DFT results

According to r2SCAN, rubidium pentafluoroaluminate (P4/mmm, No. 123) has a density ρ of 3.37 g/cm³, an energy relative to the most stable decomposition products of -7 meV per atom and an E_coh of 4.70 eV per atom.

At the r2SCAN level, FeBeB (Pnma, No. 62) shows a density ρ of 5.16 g/cm³, an energy relative to the most stable decomposition products of 146 meV per atom, an E_coh of 5.00 eV per atom and a density of states at the Fermi level of 0.17 per eV per atom.

According to r2SCAN+rVV10, RbCu4Se3 (P4/mmm) has a density ρ of 6.09 g/cm³, an energy relative to the most stable decomposition products of 13 meV per atom, an E_coh of 3.63 eV per atom and a density of states at the Fermi level of 0.37 per eV per atom.

According to r2SCAN, Ta18AlGe11 (C2, No. 5) has a density ρ of 13.72 g/cm³, an energy relative to the most stable decomposition products of 80 meV per atom, an E_coh of 6.65 eV per atom and a density of states at the Fermi level of 0.55 per eV per atom.

According to r2SCAN+rVV10, zirconium trisulfide (P21/m, No. 11) has a density ρ of 3.72 g/cm³, an energy relative to the most stable decomposition products of -92 meV per atom and an E_coh of 5.24 eV per atom. Experimentally, it has a density of 3.82 g/cm³.

At the r2SCAN level, ScGeSe (P4/nmm, No. 129) shows a density ρ of 5.55 g/cm³, an energy relative to the most stable decomposition products of 135 meV per atom, an E_coh of 4.65 eV per atom and a density of states at the Fermi level of 0.32 per eV per atom.

According to r2SCAN, Mg4HgS5 (I4/m) has a density ρ of 4.12 g/cm³, an energy relative to the most stable decomposition products of 70 meV per atom and an E_coh of 3.53 eV per atom.

At the r2SCAN level, TaS4 (P4/mcc, No. 124) shows a density ρ of 5.45 g/cm³, an energy relative to the most stable decomposition products of 133 meV per atom, an E_coh of 4.58 eV per atom and a density of states at the Fermi level of 0.19 per eV per atom.

According to r2SCAN, indium fluoride (R-3c, No. 167) (no spin) has a density ρ of 4.83 g/cm³ and an E_coh of 4.04 eV per atom. In experiments on InF3 (R-3c), the cohesive energy is 4.31 eV per atom (heats of formation). In experiments on InF3 (hexagonal, R-3c), the density is 4.39 g/cm³ (298 K).

At the r2SCAN level, MnGa14AlO24 (P1) shows a density ρ of 5.72 g/cm³, an energy relative to the most stable decomposition products of 9 meV per atom and an E_coh of 5.02 eV per atom.

At the r2SCAN level, Lu7Ta8SbO32 (C2) shows a density ρ of 9.50 g/cm³, an energy relative to the most stable decomposition products of 13 meV per atom and an E_coh of 7.28 eV per atom.

According to r2SCAN, Mg3MoN4 (Pmn21, No. 31) has a density ρ of 3.65 g/cm³, an energy relative to the most stable decomposition products of -82 meV per atom and an E_coh of 4.74 eV per atom.

At the r2SCAN level, Lu4Zr3O12 (P-1, No. 2) shows a density ρ of 7.95 g/cm³, an energy relative to the most stable decomposition products of -20 meV per atom and an E_coh of 7.39 eV per atom.

According to r2SCAN+U+rVV10, FeGa2O4 (Imma, No. 74) has a density ρ of 5.94 g/cm³ and an energy relative to the most stable decomposition products of 15 meV per atom.

According to r2SCAN, PbMg15Nb32O96 (C2, No. 5) has a density ρ of 5.09 g/cm³, an energy relative to the most stable decomposition products of 10 meV per atom and an E_coh of 6.48 eV per atom.

According to r2SCAN+rVV10, Na2Ti2Sb2O (I4/mmm, No. 139) (no spin) has a density ρ of 4.75 g/cm³, an E_coh of 4.18 eV per atom and a density of states at the Fermi level of 0.586 per eV per atom.